Task: estimate the HSE06 on r2SCAN geometries result for a Ga atom (bonded to 5 O; 2.67 Å from the defect) at interstitial H (charge -1; as H on metal; nearest metals Zn at 1.7 Å, Zn at 1.9 Å, Zn at 2.1 Å, Ga at 2.7 Å and Zn at 2.7 Å) in InGaZnO4 (amorphous, low density, 5.53 g/cm³) (remark: such values missed their lab check; a learned potential made the glass; usually not the lowest form at this charge).
Answer: ⁷¹Ga quadrupolar coupling constant C_Q -8.0 MHz